First-principles data

amorphous HfO2 with 6.7 OH per nm², carrying the product of O-H* + Ru(PhEt)(Et-chd) → O-Ru(PhEt)(Et-chd·H)*, reaction Ru(PhEt)(Et-chd·H)* + H2 → Ru(Et-chd·H)(H2)* + PhEt (with further changes of bonds), 1.19 nm² cell, gas at 10 Pa by transition-state theory on ωB97M-V//r2SCAN+rVV10 (remark: not checked against measurements; a lower path may exist; one patch of a glass that a learned potential made; other bonds change too; the precursor's own reaction is doubtful; the saddle covers only part of the step; with estimated vibrations) => log10 of the site-normalized net reaction rate in s⁻¹ at 150 °C, with competing channels neglected -12.8, log10 of the site-normalized net reaction rate in s⁻¹ at 250 °C, with competing channels neglected -9.8, log10 of the site-normalized net reaction rate in s⁻¹ at 350 °C, with competing channels neglected -7.7, log10 of the site-normalized net reaction rate in s⁻¹ at 450 °C, with competing channels neglected -6.3